ScFeC$_{2}$(100) surface (P4/nmm), 8.3 Å slab; r2SCAN+rVV10; net spin moment 0.52 Bohr magnetons per atom
Ba$_{2}$ZnSi$_{3}$ (Fmmm), Al-on-Zn substitution, 1 out of 4; DFT (PBEsol); N(E) within ~0.4 eV of E$_{F}$ 0.442 states/eV per atom
Ir$_{2}$Si (Fm$\bar{3}$m); mBEEF (remark: doubtful: it includes the strain energy of another functional's geometry); formation enthalpy -0.44 eV per atom
Pb6S2TeSe3 (Cm); vdW-DF-cx (remark: doubtful); conduction-band effective mass 0.11 m₀
Li5CuO4 (C2/m), neutral Li vacancy (site 2 of 3), 40-atom cell, from the pure elements; hybrid DFT (HSE06) (remark: doubtful: it includes the strain energy of another functional's geometry); ΔE$_{f}$ 4.59 eV
RbCrS$_{2}$O$_{8}$ (P$\bar{3}$); EV93; maximum atom-resolved spin moment 2.827 μB
AgGe$_{2}$As$_{3}$(010) surface (Cc), 6.1 Å slab; DFT (PBEsol); surface energy σ 0.61 J m⁻²
NaCl-type RuH; DFT (PBEsol); volume per atom 7.7 Å^3/atom
Y8P3S4 (C2/m); DFT (PBEsol); N(E) within ~0.4 eV of E$_{F}$ 0.354 states/eV per atom
Pd13Pt2Au18 (C2), far pair; DFT (PBEsol); N(E) within ~0.4 eV of E$_{F}$ 0.795 states/eV per atom; pairwise interaction energy ΔE$_{int}$ (positive = repulsive) 0.050 eV
HgZn2S2Se (R3m), (11-20) surface, 3.9 Å film; DFT (PBEsol); electron affinity (EA) 3.71 eV
Y2Sb4O8BrCl (I4/mmm); SevenNet-0 (machine-learned potential); polycrystalline shear modulus in the Voigt-Reuss-Hill approximation 28.61 GPa; VRH Young's modulus 74.55 GPa; C$_{11}$ 195.6 GPa; C$_{12}$ 38.30 GPa; C$_{13}$ 26.43 GPa; C$_{33}$ 67.93 GPa
Sc$_{2}$NO (R$\bar{3}$m), neutral B interstitial, 28-atom simulation cell; hybrid DFT (HSE06); N(E) within ~0.4 eV of E$_{F}$ 0.174 states/eV per atom
Pb$_{4}$SnS$_{5}$(100) surface (I4/m), 18.6 Å slab; hybrid DFT (HSE06) (remark: doubtful: the cells may differ in a second way, such as a distortion that only some of them made, so their differences needn't come from the stated change); valence band maximum below the vacuum level 4.79 eV
VMoO5 (P4/n), F substituting for O (1-fold site), 10% F; B1WC (remark: doubtful); calculated largest energy gap near the Fermi level 1.209 eV [lab value: undoped VMoO5 (P4/n): optical gap = 0.9 eV (direct allowed extrapolation, lower of two edges, photoacoustic spectroscopy)]
Pb$_{7}$S$_{5}$SeTe (Cm), neutral S monovacancy (site 3 of 5), 42-atom simulation cell; GW (G0W0@PBEsol); calculated largest energy gap near the Fermi level 0.622 eV; calculated occupied-unoccupied gap 0.622 eV
Ga$_{8}$PAs$_{7}$ (P2), Cd-on-Ga substitution (site 3 of 4), 1 out of 16; DFT (r2SCAN); calculated largest energy gap near the Fermi level 0.989 eV; calculated occupied-unoccupied gap 0.000 eV
CdPbO3 (R-3), (10-11) surface, 9.3 Å film; DFT-LDA; valence band maximum below the vacuum level 6.76 eV
PbSe$_{2}$ (I4/mcm), S-on-Se substitution, 1 out of 16; PET-OMAD-S (machine-learned potential); energy of substitution 0.03 eV
Sr4Mg3Al (P4/mmm), (110) surface, 5.7 Å film; DFT (r2SCAN); N(E) within ~0.2 eV of E$_{F}$ 0.867 states/eV per atom
InGa$_{2}$P$_{3}$(100) surface (C2), 17.7 Å slab; HISS+SOC; calculated minimum direct band gap 2.101 eV
BaAu$_{2}$VSe$_{4}$(010) surface (I222), 7.8 Å slab; hybrid DFT (HSE06) (remark: doubtful: this k-mesh is coarse for a metal); valence band maximum below the vacuum level 6.23 eV
LaPd$_{2}$Al$_{4}$Si (P4/nmm), Li-on-Pd substitution (5-fold site), 1 out of 8; DFT (r2SCAN); N(E) within ~0.4 eV of E$_{F}$ 0.331 states/eV per atom
Be$_{2}$Ag$_{4}$SiGeTe$_{8}$ (Amm2); BEEF-vdW; volume per atom 29.9 Å^3/atom